FeMoP2Sr (space group I-4m2) | PET-OMat-S (machine-learned potential) (remark: without LO-TO splitting) | highest-frequency Γ mode without LO–TO splitting 375 cm⁻¹
Y3InN2 (space group P63/mmc) | PET-MAD-S 1.6 (machine-learned potential) (remark: without LO-TO splitting) | highest-frequency Γ mode without LO–TO splitting 511 cm⁻¹
ZrHg2Sb (space group I-4m2) | PET-OMAD-S (machine-learned potential) (remark: without LO-TO splitting) | highest-frequency Γ mode without LO–TO splitting 138 cm⁻¹
GeLiNbRu (space group F-43m) | r²SCAN (remark: without LO-TO splitting) | highest-frequency Γ mode without LO–TO splitting 443 cm⁻¹